Formula	Symmetry	Theory	Remark	Heat of formation [eV atom⁻¹]
ZrMoGe4	Cmmm, no. 65	DFT (r2SCAN)	-	-0.18
Sc2AsPSe8	C2, no. 5	HSE06+D3(BJ)	-	-0.73
AlWN3	P21/m, no. 11	RPA@r2SCAN	doubtful: it includes the strain energy of another functional's geometry	-0.51
YHfInAl	P4mm, no. 99	DFT (LDA)	-	-0.38
YAuCuSi2	I-4m2, no. 119	DFT (r2SCAN)	-	-0.63
PtAg2Cu	Cmmm, no. 65	PET-OMat-S (machine-learned potential)	-	0.02
In3As2Sb	Cmc21, no. 36	PET-OMAD-S (machine-learned potential)	-	-0.14
HfTi2Fe6Sn3	Immm, no. 71	DFT-PBEsol	-	-0.33
SrHfF6	R-3m	SevenNet-0 (machine-learned potential)	-	-3.81
YSc2AlN4	Pmmm, no. 47	DFT-PBEsol	-	-1.70
CsSbBr6	R-3, no. 148	hybrid DFT (HSE06)	-	-0.93
In4GaNAs4	I-4, no. 82	PET-OMAD-S (machine-learned potential)	-	-0.14
KSbTe2	R-3m, no. 166	PET-OMAD-S+D3(BJ) (machine-learned potential)	-	-0.49
WPtCu	I4mm, no. 107	DFT (r2SCAN)	-	-0.04
NbAu4	I4/m, no. 87	PET-OMat-S (machine-learned potential)	-	-0.05
Cr2Ni3Pt3	Fmmm, no. 69	rev-vdW-DF2	doubtful: it includes the strain energy of another functional's geometry	-0.14
Ta3Fe	P4/mmm, no. 123	RPA@PBEsol	doubtful: it includes the strain energy of another functional's geometry	-0.07
TiV2Cr	P4/mmm, no. 123	rSCAN	doubtful: it includes the strain energy of another functional's geometry	0.09
SrLaIr2P2	P-3m1, no. 164	DFT (r2SCAN)	-	-1.14
Ti2Ge2O7	C2/m, no. 12	TM	doubtful: it includes the strain energy of another functional's geometry	-2.21
IrRh	R-3m	MACE-MPA-0 (machine-learned potential)	-	-0.01
ZnPd2In	Fm-3m, no. 225	DFT (r2SCAN)	-	-0.56
As2O2Se	I4/mmm, no. 139	DFT-PBEsol	-	-0.59
TiTaMoAl	F-43m, no. 216	DFT (r2SCAN)	-	-0.28